Calculations on an Al vacancy adjacent to a N vacancy in wurtzite AlN (P63mc) (charge-state-specific ground-state geometry) with DD-r2SCAN (remark: not checked against measurements) yield a V_rel (q = -2, EF = VBM) of 1.7 Å³, a relaxation volume (charge state -2, electron reservoir at the CBM) of -12.3 Å³, a linear strain dependence of the formation energy under in-plane biaxial tension on (001), defect charge -2, Fermi level pinned at the valence band edge of -301 meV/%, a lowest slope of formation energy vs. tensile strain among defect orientations, uniaxial stress along [100], charge -2, Fermi level at the valence band maximum of -117 meV/% and a maximum strain derivative of the defect formation energy over orientations, uniaxial tension along [100], charge state -2, Fermi level at the VBM of -87 meV/%.

With rev-vdW-DF2, we obtain for the Co/Si-terminated CoSi(100) slab with W substituted for one of its top-layer Si atoms (remark: this method missed its lab check on pure metals; the clean slab may be magnetic) an energy to replace one silicon atom with tungsten using the elemental solids as reservoirs of 2.26 eV.